| Formula | Space group | Functional | Result |
|---|---|---|---|
| LiBeP | #160 | an optimally tuned hybrid (PBE-based) | theoretical E$_g$,dir − E$_g$,fund (OT hybrid functional) 1.22 eV; tuned percentage of short-range HF exchange 24.9 %; spread of the Wannier function used for tuning 2.99 Å² |
| AcHO | Pnma | Boltzmann equation in r2SCAN | ratio of coherence conductivity κ$_c$ to total lattice thermal conductivity κ$_L$ at 300 K (BTE with the r2SCAN functional) 1.95 %; highest-to-lowest directional ratio of lattice thermal conductivity κ$_l$ at 300 K obtained by solving the BTE with r2SCAN force constants 1.56; lattice contribution to the thermal conductivity along the least conducting axis at 300 K, calculated by solving the BTE with the r²SCAN functional 6.39 W m-1 K-1; average phonon broadening relative to mode frequency at 300 K from the BTE with the r2SCAN functional 1.72 %; average κ$_L$ (r2SCAN, 300 K) 8.5 W m-1 K-1 |